DFT results

Compound & Case & Functional & Shortest bond from adsorbate Ru to surface Ru [Å] & d$_{min}$(N–Ru), adsorbate N to surface Ru [Å] & d$_{min}$(C–Ru), adsorbate C to surface Ru [Å] & Longest intra-adsorbate C-N bond length [Å] & d_C–C of the adsorbed species [Å] & r(Ru–N) within the adsorbate [Å] \\
\hline
Ru(Me-amd)(CO) adsorbed on Ru(0001) & Me-amd: N,N'-dimethylacetamidinate & rev-vdW-DF2 & 2.35 & 2.12 & 2.04 & 1.49 & 1.51 & 2.23 \\